First-principles data

We ran MS-B86bl on Pt8NiAu [P4/m] (remark: doubtful: it includes the strain energy of another functional's geometry) and found that its energy of mixing ΔE_mix (reference states: Pt4Au and Pt4Ni, both in space group I4/m) is -7.876 meV atom⁻¹.